{"compound": "amorphous InGaZnO₄ containing an H_i defect", "system": "charge state 0, H bonded to two Zn atoms (1.70 and 1.73 Å), closest O 2.63 Å away from H", "method": "r²SCAN", "remark": "a learned potential made the glass", "Bader charge of H [e]": -0.30}
{"compound": "monoclinic HfO₂(1̄11) hydroxylated to 2.3 bridged and 2.3 terminal OH groups/nm²", "system": "surface O atom (bonded to O and 3 Hf; 1.4 Å below the adsorbate-free surface's top heavy atom) beside reacted F2 (split into 2 × F (on Hf)), surface coverage 0.76 nm⁻²", "method": "r²SCAN ΔSCF on r²SCAN+rVV10 geometries", "remark": "its lab check passed, but had no case like this; other products may be lower", "initial-state part of the O 1s shift (relative to the substrate's own line) [eV]": 2.30}
{"compound": "hydrogen-passivated silicon (001) 2×1 surface at −3.0% strain parallel to the surface", "system": "reaction H(g) + H* → H2(g) (abstraction by a radical) at a surface Si atom, 2.22 nm² slab cell", "method": "HSE06-D3(BJ)//r²SCAN+rVV10 with a ωB97M-V cluster correction", "remark": "r2SCAN+rVV10 missed its lab check on barriers; no saddle was found", "overall barrier (largest rise from any state to a later one, desorption included) [eV]": 0.06}
{"compound": "trimethylsilylated α-cristobalite SiO₂(101) (2.4 OSiMe3/nm², 2.4 OH/nm²)", "system": "C atom (bonded to 2 H, C and Al; C-C 1.53 Å, C-Al 1.97 Å; one of 2 alike) of intact adsorbed AlEt3, surface coverage 0.61 nm⁻²", "method": "r²SCAN on r²SCAN+rVV10 geometries", "remark": "one of several forms of this termination", "Bader charge of C (ground state) [e]": -0.63, "Bader charge of C (with the core hole, counting its charge) [e]": -1.29, "adsorbate's gain of Bader electrons with the core hole (which overstates the charge transfer)": 0.11}